Computed values

[DFT-r2SCAN] LaRh6Ge4 (space group P-6m2), Si substituting for Ge (9-fold site), 12.5% Si: electronic density of states near the Fermi level (within about 0.4 eV) = 0.382 states/eV per atom
[BEEF-vdW] Mn2NiGe (space group P4/mmm): electronic density of states near the Fermi level (within about 0.4 eV) = 0.925 states/eV per atom, spin polarization ratio near the Fermi energy = -34.89 %, maximum local spin moment = 2.881 Bohr magnetons